Computed values

| Crystal | Space group | Case | Theory | Result | lab value |
|---|---|---|---|---|---|
| beta-SiC | - | ε_[001] = -1.5%, uniaxial | PBE+D3(BJ) | calculated band gap 1.14 eV | unstrained SiC (β (cubic, diamond-type), F-43m): band gap = 2.2 eV |
| Cr$_{4}$MgO$_{8}$ | F$\bar{4}$3m, #216 | FM | DFT-PBE | energy of formation -2.03 eV per atom | - |
| Al$_{8}$Cu$_{2}$PtRh | C222, #21 | - | DFT-PBE | calculated band gap 0.00 eV | - |
| alpha-AlF3 | R-3c | - | RPBE | mean electron mass 0.83 electron masses | - |